DFT results

## α-cristobalite SiO2(101) slab with single (Q3) silanols at a coverage of 4.9 nm⁻², C atom (in C13H17HfO4; bonded to H, 2 C and Hf; C-C 1.41 to 1.42 Å, C-Hf 2.53 Å; one of 4 alike) of the adsorbed product of the step O-Hf(MeCp)2(OMe)* + O3 → O-Hf(MeCp)(OMe)(MeCpO3)* (earlier: Hf(MeCp)2Me(OMe) binds at O-H and loses Me as CH4), adsorption density 0.61 nm⁻²
r2SCAN+rVV10 results
remark: the product may have lower forms
length of the C–H bond: 1.08 angstrom
height z (z = 0 at the top heavy atom of the adsorbate-free surface): 3.1 angstrom